First-principles data

## monoclinic PdBr3F (C2/m)
r2SCAN meta-GGA results
Pd 4d PDOS at E_F (states/eV/Pd atom): 0.26
Br 4p PDOS at E_F (states/eV/Br atom): 0.26
F 2p PDOS at E_F (states/eV/F atom): 0.005

## In5Sn2Bi4 (P2/m)
r2SCAN+rVV10 results
In 5s PDOS at E_F (states/eV/In atom): 0.090
In 5p PDOS at E_F (states/eV/In atom): 0.24
Sn 5s PDOS at E_F (states/eV/Sn atom): 0.075
Sn 5p PDOS at E_F (states/eV/Sn atom): 0.33
Bi 6s PDOS at E_F (states/eV/Bi atom): 0.028
Bi 6p PDOS at E_F (states/eV/Bi atom): 0.37

## orthorhombic PdNiCuSe4 (Imma)
r2SCAN meta-GGA results
Cu 3d PDOS at E_F (states/eV/Cu atom): 0.24
Ni 3d PDOS at E_F (states/eV/Ni atom): 0.37
Pd 4d PDOS at E_F (states/eV/Pd atom): 0.29
Se 4p PDOS at E_F (states/eV/Se atom): 0.47

## rhombohedral HfScSb2 (R-3m)
r2SCAN meta-GGA results
Sc 3d PDOS at E_F (states/eV/Sc atom): 0.60
Hf 5d PDOS at E_F (states/eV/Hf atom): 1.03
Sb 5s PDOS at E_F (states/eV/Sb atom): 0.007
Sb 5p PDOS at E_F (states/eV/Sb atom): 0.11

## SrAuSi (P213)
r2SCAN meta-GGA results
Sr 4d PDOS at E_F (states/eV/Sr atom): 0.22
Au 5d PDOS at E_F (states/eV/Au atom): 0.059
Si 3p PDOS at E_F (states/eV/Si atom): 0.26

## monoclinic Sn2Ni3Sr (C2/m)
r2SCAN meta-GGA results
Sr 4d PDOS at E_F (states/eV/Sr atom): 0.40
Ni 3d PDOS at E_F (states/eV/Ni atom): 0.67
Sn 5s PDOS at E_F (states/eV/Sn atom): 0.050
Sn 5p PDOS at E_F (states/eV/Sn atom): 0.41

## monoclinic Nb2GaTe4 (P21/c)
r2SCAN+rVV10 results
Ga 4s PDOS at E_F (states/eV/Ga atom): 0.069
Ga 4p PDOS at E_F (states/eV/Ga atom): 0.10
Nb 4d PDOS at E_F (states/eV/Nb atom): 0.91
Te 5s PDOS at E_F (states/eV/Te atom): 0.011
Te 5p PDOS at E_F (states/eV/Te atom): 0.19

## U2Cr30P19 (P-6)
r2SCAN meta-GGA results
U 6d PDOS at E_F (states/eV/U atom): 0.30
U 5f PDOS at E_F (states/eV/U atom): 1.54
Cr 3d PDOS at E_F (states/eV/Cr atom): 0.68
P 3p PDOS at E_F (states/eV/P atom): 0.11

## cubic NiSc2 (Fd-3m)
r2SCAN meta-GGA results
Sc 3d PDOS at E_F (states/eV/Sc atom): 0.76
Ni 3d PDOS at E_F (states/eV/Ni atom): 0.24

## BaMg10Ag2 (Fmmm)
r2SCAN meta-GGA results
Ba 5d PDOS at E_F (states/eV/Ba atom): 1.78
Ag 4d PDOS at E_F (states/eV/Ag atom): 0.048

## tetragonal PdIr15Fe4 (P4/mmm)
r2SCAN meta-GGA results
Fe 3d PDOS at E_F (states/eV/Fe atom): 0.49
Ir 5d PDOS at E_F (states/eV/Ir atom): 0.95
Pd 4d PDOS at E_F (states/eV/Pd atom): 0.83

## monoclinic AuPd4Sb (C2/m)
r2SCAN meta-GGA results
Pd 4d PDOS at E_F (states/eV/Pd atom): 0.33
Au 5d PDOS at E_F (states/eV/Au atom): 0.13
Sb 5s PDOS at E_F (states/eV/Sb atom): 0.094
Sb 5p PDOS at E_F (states/eV/Sb atom): 0.49

## tetragonal AuIrSc2 (P4/mmm)
r2SCAN meta-GGA results
Sc 3d PDOS at E_F (states/eV/Sc atom): 0.47
Ir 5d PDOS at E_F (states/eV/Ir atom): 0.23
Au 5d PDOS at E_F (states/eV/Au atom): 0.11

## hexagonal Zn3Cu2Zr (P63/mmc)
r2SCAN meta-GGA results
Zr 4d PDOS at E_F (states/eV/Zr atom): 1.19
Cu 3d PDOS at E_F (states/eV/Cu atom): 0.080
Zn 3d PDOS at E_F (states/eV/Zn atom): 0.010

## monoclinic TaMgCa2O6 (P21/c)
r2SCAN meta-GGA results
Ca 3d PDOS at E_F (states/eV/Ca atom): 0.059
Ta 5d PDOS at E_F (states/eV/Ta atom): 0.021
O 2p PDOS at E_F (states/eV/O atom): 0.94

## tetragonal GaZnCa6 (I4/mmm)
r2SCAN meta-GGA results
Ca 3d PDOS at E_F (states/eV/Ca atom): 0.52
Zn 3d PDOS at E_F (states/eV/Zn atom): 0.007
Ga 4s PDOS at E_F (states/eV/Ga atom): 0.030
Ga 4p PDOS at E_F (states/eV/Ga atom): 0.58

## orthorhombic Au6Ag2Ge (Cmmm)
r2SCAN meta-GGA results
Ag 4d PDOS at E_F (states/eV/Ag atom): 0.048
Au 5d PDOS at E_F (states/eV/Au atom): 0.093
Ge 4s PDOS at E_F (states/eV/Ge atom): 0.066
Ge 4p PDOS at E_F (states/eV/Ge atom): 0.56

## monoclinic InMn2Ag2S6 (C2/m)
r2SCAN meta-GGA results
Ag 4d PDOS at E_F (states/eV/Ag atom): 0.067
Mn 3d PDOS at E_F (states/eV/Mn atom): 0.43
In 5s PDOS at E_F (states/eV/In atom): 0.009
In 5p PDOS at E_F (states/eV/In atom): 0.039
S 3p PDOS at E_F (states/eV/S atom): 0.31

## monoclinic SnLa4GeTe2 (P2/m)
r2SCAN+rVV10 results
La 5d PDOS at E_F (states/eV/La atom): 0.11
La 4f PDOS at E_F (states/eV/La atom): 0.023
Sn 5s PDOS at E_F (states/eV/Sn atom): 0.00
Sn 5p PDOS at E_F (states/eV/Sn atom): 0.21
Ge 4s PDOS at E_F (states/eV/Ge atom): 0.00
Ge 4p PDOS at E_F (states/eV/Ge atom): 0.12

## rhombohedral Zn15Ag2Zr2 (R-3m)
r2SCAN meta-GGA results
Zr 4d PDOS at E_F (states/eV/Zr atom): 1.13
Ag 4d PDOS at E_F (states/eV/Ag atom): 0.033
Zn 3d PDOS at E_F (states/eV/Zn atom): 0.007

## Y5Ir2Sb (I4/mcm)
r2SCAN meta-GGA results
Y 4d PDOS at E_F (states/eV/Y atom): 0.91
Ir 5d PDOS at E_F (states/eV/Ir atom): 0.33
Sb 5s PDOS at E_F (states/eV/Sb atom): 0.013
Sb 5p PDOS at E_F (states/eV/Sb atom): 0.17

## tetragonal NbTi2Zr (P4/mmm)
r2SCAN meta-GGA results
Zr 4d PDOS at E_F (states/eV/Zr atom): 0.80
Ti 3d PDOS at E_F (states/eV/Ti atom): 0.88
Nb 4d PDOS at E_F (states/eV/Nb atom): 0.49

## tetragonal AlFe6Si (P4/mmm)
r2SCAN meta-GGA results
Fe 3d PDOS at E_F (states/eV/Fe atom): 0.66
Al 3p PDOS at E_F (states/eV/Al atom): 0.21
Si 3p PDOS at E_F (states/eV/Si atom): 0.27

## monoclinic Sc6P2O (P21/c)
r2SCAN meta-GGA results
Sc 3d PDOS at E_F (states/eV/Sc atom): 1.03
P 3p PDOS at E_F (states/eV/P atom): 0.070
O 2p PDOS at E_F (states/eV/O atom): 0.049

## tetragonal Cu4Ti2Sc (I4/mmm)
r2SCAN meta-GGA results
Sc 3d PDOS at E_F (states/eV/Sc atom): 0.58
Ti 3d PDOS at E_F (states/eV/Ti atom): 0.81
Cu 3d PDOS at E_F (states/eV/Cu atom): 0.059

## tetragonal GaCaBa (P4/nmm)
r2SCAN meta-GGA results
Ba 5d PDOS at E_F (states/eV/Ba atom): 0.83
Ca 3d PDOS at E_F (states/eV/Ca atom): 0.50
Ga 4s PDOS at E_F (states/eV/Ga atom): 0.007
Ga 4p PDOS at E_F (states/eV/Ga atom): 1.62

## La8Rh5Pd (I-4)
r2SCAN meta-GGA results
La 5d PDOS at E_F (states/eV/La atom): 0.68
La 4f PDOS at E_F (states/eV/La atom): 0.066
Rh 4d PDOS at E_F (states/eV/Rh atom): 0.18
Pd 4d PDOS at E_F (states/eV/Pd atom): 0.077

## monoclinic Cr2Hf2Si2C (C2/m)
r2SCAN meta-GGA results
Hf 5d PDOS at E_F (states/eV/Hf atom): 0.64
Cr 3d PDOS at E_F (states/eV/Cr atom): 1.12
Si 3p PDOS at E_F (states/eV/Si atom): 0.14
C 2p PDOS at E_F (states/eV/C atom): 0.090

## orthorhombic Cu3MgSr3 (Cmcm)
r2SCAN meta-GGA results
Sr 4d PDOS at E_F (states/eV/Sr atom): 0.58
Cu 3d PDOS at E_F (states/eV/Cu atom): 0.051

## tetragonal Al3CuY (I4mm)
r2SCAN meta-GGA results
Y 4d PDOS at E_F (states/eV/Y atom): 0.48
Cu 3d PDOS at E_F (states/eV/Cu atom): 0.053
Al 3p PDOS at E_F (states/eV/Al atom): 0.18

## orthorhombic NiW3B3 (Cmcm)
r2SCAN meta-GGA results
W 5d PDOS at E_F (states/eV/W atom): 0.44
Ni 3d PDOS at E_F (states/eV/Ni atom): 0.36
B 2p PDOS at E_F (states/eV/B atom): 0.070

## rhombohedral Al2Ni15La2 (R-3m)
r2SCAN meta-GGA results
La 5d PDOS at E_F (states/eV/La atom): 0.38
La 4f PDOS at E_F (states/eV/La atom): 0.054
Ni 3d PDOS at E_F (states/eV/Ni atom): 0.88
Al 3p PDOS at E_F (states/eV/Al atom): 0.28